{"compound": "reaction Ir(C2H4)2(Cp)* → Ir(cyclo[CCHCHCHCH])(C2H4)2* + H* on Ir(211) precovered with 7.7 NH per nm²", "system": "1.82 nm² cell", "method": "rev-vdW-DF2", "remark": "this method missed its lab check on clean surfaces' barriers; it binds differently on the clean surface", "ΔΔE_TS (covered − clean, each vs. gas phase) [eV]": 3.50}